- rutile germanium dioxide, Fe substituting for Ge (Fe_Ge), charge -1, spin 5/2, about D2h symmetry, nucleus: Ge with 6 O at 1.83 to 1.92 Å, 3.44 Å from the atom with the most spin, mean of 4 alike: DD-PBE0 on HSE06 geometries (remark: the isotropic part lacks core polarization) ⁷³Ge Fermi contact hyperfine interaction -0.60 MHz, b(⁷³Ge) (hyperfine tensor with A∥ = a + 2b) -0.10 MHz